Computed values

At the WC level, Cr2N4TiV (space group Pmm2, #25) (at 4.5 GPa) (remark: doubtful) shows a net moment of 0.4 μB per atom.
At the revTPSS level, CrNi2Rh (space group P4/mmm, #123) shows a net moment of 0.3 μB per atom.
At the DFT-r2SCAN level, Co11Si5 (space group Pm-3m, #221) shows a net moment of 0.9 μB per atom.
According to DFT-PBEsol, BaIrO6Rh (space group P-31m, #162) has a net moment of 0.0 μB per atom.
According to DFT (LDA), Co2Ta (space group Fd-3m, #227) (on the lattice of PuCo2) has a net moment of 0.2 μB per atom.
According to rVV10, Hf2MnFeIr2Al2 (space group P-4m2) has a net moment of 0.1 μB per atom.
According to DFT (LDA), Ca2O8Ru3 (space group C2/m, #12) has a net moment of 0.1 μB per atom.
According to DFT-HSE06, Mn5SeTe4 (space group I-4m2, #119) (on the lattice of Cd5SeTe4) has a net moment of 2.5 μB per atom.
According to DFT-HSE06, Al2MnPt4V (space group P4mm, #99) has a net moment of 0.0 μB per atom.
At the DFT-r2SCAN level, As2FePdSr (space group F222, #22) (+2.4% uniaxial strain along [001], other dimensions held) shows a net moment of 0.0 μB per atom.
According to DFT-r2SCAN, CeInZn (space group P6_3/mmc, #194) (+0.75% biaxial strain in the (11-20) plane) (remark: doubtful: it relaxed to a cell whose proportions differ from the given one's by over 8%) has a net moment of 0.4 μB per atom.
According to DFT-HSE06, YNi2TaO6 (space group R3) has a net moment of 0.0 μB per atom.
At the DFT-r2SCAN level, CmO2 (space group Fm-3m, #225) (-0.5% biaxial strain in the (111) plane) shows a net moment of 2.0 μB per atom.
At the DFT (LDA) level, Am4AsP3 (space group Pm-3m) shows a net moment of 3.0 μB per atom.
According to r²SCAN+SOC, GdSH (space group P4/nmm) has a net moment of 2.3 μB per atom.
According to MS1, Co2In3Ni (space group P4/mmm, #123) has a net moment of 0.4 μB per atom.